| Compound | Space group | System | Functional | Remark | Result |
|---|---|---|---|---|---|
| AgSr2Zn | P4/mmm | - | N12 | - | N(E) within ~0.4 eV of EF 0.734 states/eV per atom |
| As6Ga7InP2 | Cmm2 | neutral In-on-Ga antisite defect (site 1 of 5), 32-atom cell, from the pure elements | mBEEF | doubtful: it includes the strain energy of another functional's geometry | defect formation energy 0.30 eV |
| Ti2TaRu3 | Cmmm | (100) surface, 8.7 Å film | vdW-DF3-opt1 | - | WF 4.77 eV |
| Ba4PSn | P4/mmm | neutral P-on-Sn antisite defect, 24-atom cell | optB88-vdW | - | N(E) within ~0.4 eV of EF 0.615 states/eV per atom |